Computed values

Hf2Ta3Pt [R-3m] was studied in GGA-PBEsol, where its average DOS within approximately ±0.2 eV of the Fermi level equals 0.695 states/eV per atom.

Within LAK, AuSn [P-6m2] (on the lattice of AuAl) is found to have an average DOS within approximately ±0.2 eV of the Fermi level of 0.447 states/eV per atom.

AuInSn2 [P4mm] was studied in OFR2, where its average DOS within approximately ±0.2 eV of the Fermi level equals 0.446 states/eV per atom and its Fermi-surface average of vF equals 8.994 10⁵ m/s.

Ti3WPd2 [Cmmm] (at 1.5 GPa) was studied in HSE, where its average DOS within approximately ±0.2 eV of the Fermi level equals 0.711 states/eV per atom.

TiVS2Te2 [P-6m2] was studied in vdW-DF-C09, where its average DOS within approximately ±0.2 eV of the Fermi level equals 0.726 states/eV per atom, its spin polarisation near the Fermi level equals 5.37 % and its largest single-site spin moment (m_max) equals 0.905 Bohr magnetons.

Within r²SCAN, AgCdSn [I4mm] is found to have an average DOS within approximately ±0.2 eV of the Fermi level of 0.366 states/eV per atom, a ħω_p (directional average) of 8.616 eV, an intraband plasma energy for polarisation parallel to the basal plane of 9.064 eV, a Drude ħω_p (c-axis component) of 7.641 eV, a direction-averaged ρλ of 8.853 10⁻¹⁶ Ω m² and a resistivity–mean free path product in the basal plane of 8.057 10⁻¹⁶ Ω m².

WNiCu2 [P4mm] was studied in GGA-PBEsol, where its average DOS within approximately ±0.2 eV of the Fermi level equals 0.615 states/eV per atom, its Fermi-surface average of vF equals 4.206 10⁵ m/s, its VRH shear modulus G equals 88.75 GPa, its polycrystalline Young's modulus (Hill) equals 234.2 GPa, its second-order elastic constant C11 equals 376.7 GPa and its second-order elastic constant C12 equals 122.9 GPa.

Ta5Fe [Cmmm] was studied in HISS, where its average DOS within approximately ±0.2 eV of the Fermi level equals 0.594 states/eV per atom.

ZrTaSnS6 [P3m1] was studied in r²SCAN, where its average DOS within approximately ±0.2 eV of the Fermi level equals 0.273 states/eV per atom.

Within r²SCAN+rVV10, NbV3Ni2 [Fmm2] is found to have an average DOS within approximately ±0.2 eV of the Fermi level of 1.097 states/eV per atom.

CaLaPdZn2 [Imm2] was studied in AM05, where its average DOS within approximately ±0.2 eV of the Fermi level equals 0.688 states/eV per atom.

MoAgCu2 [Pmm2] was studied in GGA-PBEsol, where its average DOS within approximately ±0.2 eV of the Fermi level equals 0.743 states/eV per atom, its Fermi-surface average of vF equals 2.908 10⁵ m/s, its ħω_p (directional average) equals 4.159 eV, its direction-averaged ρλ equals 12.65 10⁻¹⁶ Ω m², its VRH shear modulus G equals 38.22 GPa and its polycrystalline Young's modulus (Hill) equals 106.9 GPa.